{"compound": "tetragonal Ti₄CrMn₅ intermetallic", "space_group": "P4/mmm", "method": "r2SCAN", "mean atomic spin moment of chromium including its induced spin density [Bohr magnetons]": 2.88}